HSE06 predicts that the (101) surface of InBi (P4/nmm) (10.4 Å film) has a calculated band gap of 0.00 eV.
PBEsol predicts that SnSO (Imma) has a calculated band gap of 0.81 eV.
LDA gives the (100) surface of Mg2Au2Ag3 (C2/m) (13.2 Å film) a calculated band gap of 0.00 eV.
HSEsol gives the (010) surface of monoclinic Al2GaPSb2 (Cm, no. 8) (8.4 Å film) a calculated band gap of 1.46 eV.
mBEEF gives monoclinic AuNiTe4 (P2/m, no. 10) a calculated band gap of 0.00 eV.
HSEsol gives monoclinic ordered Si0.25Ge0.75C (Cm, no. 8) a calculated band gap of 2.82 eV.
HISS gives the (10-10) surface of rhombohedral Cu2MgPtSc4 (R-3m, no. 166) (5.4 Å film) a calculated band gap of 0.00 eV.
HSE06 predicts that rhombohedral La2LuO6Y (R3, no. 146) has a calculated band gap of 5.50 eV.
LDA gives the (110) surface of cubic CoIrSiTi (F-43m, no. 216) (4.2 Å film) (remark: not the ground state) a calculated band gap of 0.00 eV.
PBE0 gives triclinic Al2AsGa2In2P3Sb2 (P1, no. 1) a calculated band gap of 1.14 eV.
HSE06 predicts that tetragonal Au4CaPdPt (I-4m2, no. 119) has a calculated band gap of 0.00 eV.
PBEsol predicts that Cs2LiFeCl6 (Fm-3m) (remark: not the ground state) has a calculated band gap of 0.57 eV.
LDA gives monoclinic La4Mn2Ni3Pt3Si8 (C2, no. 5) a calculated band gap of 0.00 eV.
r2SCAN predicts that the (100) surface of tetragonal BIrNSr (P4/nmm, no. 129) (9.4 Å film) has a calculated band gap of 0.00 eV.
HSE06 predicts that the (001) surface of tetragonal PtRh2 (I4/mmm, no. 139) (11.5 Å film) has a calculated band gap of 0.00 eV.
PBEsol predicts that triclinic ordered Si0.625Ge0.375N2 (P-1, no. 2) has a calculated band gap of 3.15 eV.
r²SCAN+rVV10 predicts that the (11-20) surface of rhombohedral ordered YTe0.5S0.5 (R3m, no. 160) (4.0 Å film) has a calculated band gap of 0.00 eV.
HSE06 gives the (11-20) surface of Cu3Al4 (R3m) (4.1 Å film) a calculated band gap of 0.00 eV.
mBEEF gives tetragonal Ni2Si2Zr (I4/mmm, no. 139) a calculated band gap of 0.00 eV.
r2SCAN gives the (101) surface of tetragonal AgNiPt4 (P4/mmm, no. 123) (10.7 Å film) a calculated band gap of 0.00 eV.
r2SCAN predicts that orthorhombic AlInO3 (Cmc21, no. 36) has a calculated band gap of 3.05 eV.
HISS gives the (110) surface of orthorhombic AgInSe3Sn (Cmcm, no. 63) (11.3 Å film) a calculated band gap of 1.24 eV.
HSE03 predicts that the (001) surface of orthorhombic Hf4Sc3Zr4 (Immm, no. 71) (17.4 Å film) has a calculated band gap of 0.00 eV.
r2SCAN predicts that BaSrIn (F-43m) has a calculated band gap of 0.00 eV.